Ti2ZrNi (space group P4/mmm) | mBEEF | density of states within about 0.2 eV of the Fermi level: 0.934 states/eV per atom | mean Fermi velocity: 2.863 10⁵ m/s